First-principles data

At the r²SCAN with half a core hole level, an O atom (of a hydroxyl; neighbours In at 2.12 Å (which has 5 O), In at 2.16 Å (5 O), Zn at 2.46 Å (5 O); H at 1.040 Å; 1.04 Å from the defect) at interstitial H (charge +1; as a hydroxyl; nearest metals Zn at 2.4 Å, In at 2.5 Å, Zn at 2.6 Å, In at 2.7 Å and Zn at 2.7 Å) in a-In-Zn-O (cation ratio In:Zn = 1:1) (1 eV smearing, energy calibration from the experimental ZnO peak position) (remark: not checked against measurements; a learned potential made the glass; includes a lasting rearrangement of the glass) shows an oxygen K-edge photoabsorption cross section at peak 1 of 4 of 0.68 Mb, a maximum cross-section σ_max of O K-edge absorption peak 2 of 4 of 0.72 Mb, a photoabsorption cross-section σ at the 3rd of 4 O K-edge peaks of 1.44 Mb and a photoabsorption cross-section σ at O K-edge peak 4 of 4 of 0.52 Mb.

At the hybrid DFT (HSE06) level, Sc/Ta co-substituted Pca2₁ Hf0.5Zr0.5O2 (Sc on 3.12% of cation sites, Ta on 3.12% of cation sites) (fully relaxed (zero stress), one Hf15Zr15ScTaO64 SQS realization, single ferroelectric domain, Voigt axes 1 ∥ long lattice vector and 3 ∥ P counted from fluorite) (remark: not checked against measurements) shows an elastic constant C11 of 359 GPa, an elastic constant C22 of 412 GPa, an elastic constant C33 of 403 GPa, an elastic constant C23 of 131 GPa, an elastic constant C13 of 100 GPa and an elastic constant C12 of 137 GPa.

At the PBE0-D3(BJ) on r²SCAN+rVV10 geometries level, the reaction Hf-N + H2O → Hf-OH + H-N of one molecule with one Hf-N bond in amorphous Hf2Si2O5N2 (at one 2.08 Å bond picked for a low transition state and for a low product, with the attacked Hf bonded to 3 N and 2 O, and the leaving N to 1 Si and 2 Hf at angles of 97° and 117° to the bond) (remark: the same calculation in r2SCAN+rVV10 missed its lab check on reaction energies; a learned potential made the glass; other bonds change too; the search is unsure in glasses with a metal; the attacked bond doesn't fully break) shows an E(product) − E(empty glass) − E(free molecule) of -1.62 eV.

According to HSE06 (relaxed in HSE06), O_i in a-In-Ga-Zn-O (In:Ga:Zn = 1:4:1) (Fermi energy at E_C, chemical potential set by ½O2) (remark: a learned potential made the glass; not checked against measurements, and a related check on crystals missed) has a SD of E_form over sites (charge state 0) of 0.31 eV, a SD of E_form over sites (charge state -1) of 0.35 eV and a SD of E_form over sites (charge state -2) of 0.45 eV.

At the r²SCAN+rVV10 level, an α-In2Se3-type monolayer of Ga2S3 (at -2% biaxial strain, uniform polarization reversal at fixed lattice, starting with the fourfold metal below and sixfold above, s is the path length over all atoms) (remark: not checked against measurements) shows an energy relative to the start at s = 1.92 Å of 124.6 meV per 5-atom cell.

According to optB88-vdW//rev-vdW-DF2, the reaction cyclo[CCHCH2CHCHCHCH2CH]* → cyclo[CCCH2CHCHCHCH2CH]* + H* on Rh(111) (remark: not checked against measurements) has a surface reaction energy ΔE, each adsorbate in its own cell of -0.06 eV.

At the ωB97M-V/SMD//B3LYP-D4 level, the first transition state in the aqueous cleavage of the B-O bond of B(OH)2-OPO(OH)2 (a cluster model of borophosphosilicate glass) by water (helped by H3PO4) (3 further explicit waters, etchant at 1 mol/L, associative path; at this point: B-O forms) shows a Wiberg bond order (WBO) of the boron–oxygen bond to the leaving group of 0.80, an IAO charge on the central B atom of 0.92 e, a leaving-oxygen IAO charge of -0.84 e and a Wiberg index of the developing B···O bond of 0.28.

According to DFT (r2SCAN), an O atom (bonded to 1 Ga and 3 Zn; 3.11 Å from the defect) at interstitial H (charge -1; as H on metal; nearest metals Zn at 1.6 Å, Zn at 1.7 Å, Ga at 2.3 Å, Zn at 2.9 Å and Zn at 3.0 Å) in amorphous In-Ga-Zn oxide (In:Ga:Zn = 1:3:6) (remark: such values missed their lab check; a learned potential made the glass; usually not the lowest form at this charge) has a nuclear quadrupole coupling constant C_Q of ¹⁷O of 1.36 MHz and an EFG asymmetry parameter η of 0.64.